Task: estimate the r2SCAN result for Pt3Te2 (space group #155).
Answer: spin polarisation of the current, negative for the minority spin 0.00 %, lowest plasma frequency of any direction 3.71 eV, highest plasma frequency of any direction 3.75 eV, resistivity times mean free path 22.7 10⁻¹⁶ Ω m², resistivity times mean free path, along the best axis 22.2 10⁻¹⁶ Ω m² and resistivity times mean free path, along the worst axis 23.9 10⁻¹⁶ Ω m²

Q: What does r2SCAN give for L12-ordered AgCu3?
A: The spin polarisation of the current, negative for the minority spin is 0.00 %, the lowest plasma frequency of any direction is 8.52 eV, the highest plasma frequency of any direction is 8.52 eV, the resistivity times mean free path is 8.0 10⁻¹⁶ Ω m², the resistivity times mean free path, along the best axis is 8.0 10⁻¹⁶ Ω m² and the resistivity times mean free path, along the worst axis is 8.0 10⁻¹⁶ Ω m².